A surface P atom (bonded to H and 3 In; 0.4 Å below the adsorbate-free surface's top heavy atom) beside the adsorbed product of the step MeOH → OMe* + H* (MeOH dissociates at a bond to H) on bare, unpassivated (110) InP (0.68 nm⁻² coverage) was studied in r2SCAN+rVV10 (remark: the product may have lower forms), where its bond length P-H equals 1.42 Å, its shortest bond length P-In equals 2.53 Å and its longest bond length P-In equals 2.64 Å.